First-principles data

Task: estimate the SCAN result for ZrIrCuAl in P-43m.
Answer: reflectance (589 nm) 36.41 %, n at 589 nm 3.162, extinction coefficient k at 589 nm 1.602, n at 193 nm 1.661 and extinction coefficient k at 193 nm 2.527

Q: What does r²SCAN give for MoCl<sub>3</sub> in Pm-3m (at 1 GPa) (remark: doubtful: two programs disagree under PBEsol)?
A: The reflectance (589 nm) is 27.34 %, the n at 589 nm is 0.360 and the extinction coefficient k at 589 nm is 0.363.

Q: What does GGA-PBEsol give for Rh2Pd3Pt3 in C222?
A: The reflectance (589 nm) is 79.89 %, the n at 589 nm is 1.881, the extinction coefficient k at 589 nm is 5.396, the n at 193 nm is 1.025 and the extinction coefficient k at 193 nm is 1.570.

Task: estimate the GGA-PBEsol result for Ga<sub>4</sub>BN<sub>4</sub>As in R3m (at 1 GPa).
Answer: reflectance (589 nm) 23.35 %, n at 589 nm 1.885, extinction coefficient k at 589 nm 1.231, n at 193 nm 1.896 and extinction coefficient k at 193 nm 1.185

Task: estimate the G0W0+BSE result for Sr<sub>2</sub>ZrTiO<sub>6</sub> in P4/mmm.
Answer: reflectance (589 nm) 14.88 % and n at 589 nm 2.256

Q: What does optPBE-vdW give for SrSnZnSb2 in Cmc21?
A: The reflectance (589 nm) is 56.42 %, the n at 589 nm is 4.056, the extinction coefficient k at 589 nm is 3.415, the n at 193 nm is 0.541 and the extinction coefficient k at 193 nm is 1.878.

Task: estimate the DFT-LDA result for WC in P4/nmm.
Answer: reflectance (589 nm) 59.78 %, n at 589 nm 2.034, extinction coefficient k at 589 nm 3.320, n at 193 nm 2.537 and extinction coefficient k at 193 nm 2.097

Q: What does r²SCAN give for NiAs-type ScTe in P63/mmc?
A: The reflectance (589 nm) is 21.16 %, the n at 589 nm is 1.828, the extinction coefficient k at 589 nm is 1.130, the n at 193 nm is 1.942 and the extinction coefficient k at 193 nm is 2.270.

Task: estimate the r²SCAN result for Hf<sub>4</sub>C<sub>2</sub>AsS in P-6m2.
Answer: reflectance (589 nm) 43.50 %, n at 589 nm 2.869, extinction coefficient k at 589 nm 2.311, n at 193 nm 2.192 and extinction coefficient k at 193 nm 1.727

Task: estimate the GGA-PBEsol result for Mn<sub>5</sub>Co in P-62m (+3% shear strain between [0001] and [11-20]).
Answer: reflectance (589 nm) 72.74 %, n at 589 nm 4.893, extinction coefficient k at 589 nm 6.089, n at 193 nm 0.898 and extinction coefficient k at 193 nm 2.066

Task: estimate the SCAN result for IrGa in Pnma (on the lattice of IrSi).
Answer: reflectance (589 nm) 49.62 %, n at 589 nm 2.749, extinction coefficient k at 589 nm 2.788, n at 193 nm 2.128 and extinction coefficient k at 193 nm 1.790

Task: estimate the r2SCAN+rVV10 result for SiS3 in P21/m (at 1.5 GPa).
Answer: reflectance (589 nm) 37.00 %, n at 589 nm 2.804, extinction coefficient k at 589 nm 1.825, n at 193 nm 2.466 and extinction coefficient k at 193 nm 2.086

Q: What does r²SCAN give for V<sub>5</sub>Cr<sub>3</sub> in P4/mmm (-1% uniaxial strain along [110])?
A: The reflectance (589 nm) is 57.52 %, the n at 589 nm is 3.931, the extinction coefficient k at 589 nm is 3.563, the n at 193 nm is 0.588 and the extinction coefficient k at 193 nm is 2.419.

Task: estimate the GGA-PBEsol result for Cd<sub>2</sub>Sn<sub>2</sub>S<sub>3</sub>Te in Cm.
Answer: reflectance (589 nm) 49.21 %, n at 589 nm 3.756, extinction coefficient k at 589 nm 2.639, n at 193 nm 1.240 and extinction coefficient k at 193 nm 1.817

Q: What does HSE06+BSE give for Ca2Si3O8 in C2/m (+0.5% biaxial strain in the (001) plane)?
A: The reflectance (589 nm) is 8.637 % and the n at 589 nm is 1.832.

Q: What does HLE17 give for CuV<sub>2</sub>Si<sub>2</sub> in P4/mbm?
A: The reflectance (589 nm) is 45.99 %, the n at 589 nm is 2.777, the extinction coefficient k at 589 nm is 2.510, the n at 193 nm is 1.958 and the extinction coefficient k at 193 nm is 2.680.

Task: estimate the DFT-LDA result for SnPbSeTe in P4/nmm (-0.75% biaxial strain in the (001) plane).
Answer: reflectance (589 nm) 65.57 %, n at 193 nm 1.280 and extinction coefficient k at 193 nm 1.730

Task: estimate the GGA-PBEsol result for Hf<sub>3</sub>Mn<sub>2</sub>Ag in P4/mmm (at 5 GPa).
Answer: reflectance (589 nm) 54.60 %, n at 589 nm 3.909, extinction coefficient k at 589 nm 3.216, n at 193 nm 1.420 and extinction coefficient k at 193 nm 2.556

Q: What does r²SCAN give for La<sub>5</sub>As<sub>4</sub>Bi in I4/mmm (-3% uniaxial strain along [110])?
A: The reflectance (589 nm) is 33.30 %, the n at 589 nm is 3.157, the extinction coefficient k at 589 nm is 1.286 and the extinction coefficient k at 193 nm is 2.500.

Task: estimate the GGA-PBEsol result for YMoN<sub>3</sub> in Ama2 (remark: doubtful: two programs disagree under PBEsol).
Answer: reflectance (589 nm) 33.68 % and extinction coefficient k at 589 nm 0.713

Q: What does GGA-PBEsol give for CuBi<sub>2</sub>S<sub>3</sub>F in P2<sub>1</sub>/m?
A: The reflectance (589 nm) is 47.77 %, the n at 589 nm is 4.109, the extinction coefficient k at 589 nm is 2.317, the n at 193 nm is 1.370 and the extinction coefficient k at 193 nm is 1.970.

Task: estimate the r²SCAN result for TiNbAl<sub>6</sub> in Cmme (at 2 GPa).
Answer: reflectance (589 nm) 52.01 %, n at 589 nm 4.518, extinction coefficient k at 589 nm 2.685, n at 193 nm 1.308 and extinction coefficient k at 193 nm 3.288

Q: What does HSE06+BSE give for AlBiO<sub>3</sub> in C2/m (+2% biaxial strain in the (001) plane)?
A: The reflectance (589 nm) is 16.96 % and the n at 589 nm is 2.401.

Q: What does TPSS give for SnBiTe<sub>3</sub> in P2<sub>1</sub>/m?
A: The reflectance (589 nm) is 54.87 %, the n at 589 nm is 5.037, the extinction coefficient k at 589 nm is 2.863, the n at 193 nm is 0.814 and the extinction coefficient k at 193 nm is 1.796.

Q: What does r2SCAN+rVV10 give for Ta<sub>8</sub>SeS<sub>3</sub> in I4mm (at 12 GPa) (remark: doubtful: the k-mesh, or the interpolation on it, may be too coarse)?
A: The reflectance (589 nm) is 54.06 %, the n at 589 nm is 3.153 and the extinction coefficient k at 589 nm is 3.195.

Q: What does r²SCAN give for Mo<sub>2</sub>FeB<sub>2</sub> in P4/mbm (+1.6% biaxial strain in the (110) plane)?
A: The reflectance (589 nm) is 56.25 %, the n at 589 nm is 3.332, the extinction coefficient k at 589 nm is 3.420, the n at 193 nm is 1.904 and the extinction coefficient k at 193 nm is 2.592.

Task: estimate the HSE06+BSE result for moissanite-6H (SiC) (+2.25% shear strain between [1-100] and [11-20]).
Answer: reflectance (589 nm) 20.97 % and n at 589 nm 2.689
Experiment gives unstrained SiC (α, 6H, P63mc) a refractive index of 2.67.

Task: estimate the r²SCAN result for NbTi<sub>2</sub>Si<sub>3</sub>C<sub>6</sub> in P3m1.
Answer: reflectance (589 nm) 36.71 %, n at 589 nm 3.871, extinction coefficient k at 589 nm 0.859, n at 193 nm 1.731 and extinction coefficient k at 193 nm 1.769

Q: What does r²SCAN give for K<sub>2</sub>N<sub>2</sub>F in C2/m?
A: The reflectance (589 nm) is 0.172 %, the n at 589 nm is 0.929, the extinction coefficient k at 589 nm is 0.036, the n at 193 nm is 1.525 and the extinction coefficient k at 193 nm is 0.100.

Task: estimate the GGA-PBEsol result for MgTaRu2 in Fm-3m.
Answer: reflectance (589 nm) 52.20 %, n at 589 nm 3.980, extinction coefficient k at 589 nm 2.917, n at 193 nm 1.188 and extinction coefficient k at 193 nm 2.662

Task: estimate the GGA-PBEsol result for Sc<sub>2</sub>CoNiZn<sub>2</sub> in Pmna.
Answer: reflectance (589 nm) 59.02 %, n at 589 nm 2.897, extinction coefficient k at 589 nm 3.618, n at 193 nm 1.358 and extinction coefficient k at 193 nm 1.735

Task: estimate the r²SCAN result for Ti<sub>2</sub>Co<sub>3</sub>Ni<sub>2</sub>Al<sub>3</sub> in P4mm (at 8 GPa) (remark: doubtful: the cells may be in different spin or electronic states, so their differences needn't come from the stated change).
Answer: reflectance (589 nm) 44.17 %, n at 589 nm 3.178, extinction coefficient k at 589 nm 2.305, n at 193 nm 1.689 and extinction coefficient k at 193 nm 2.191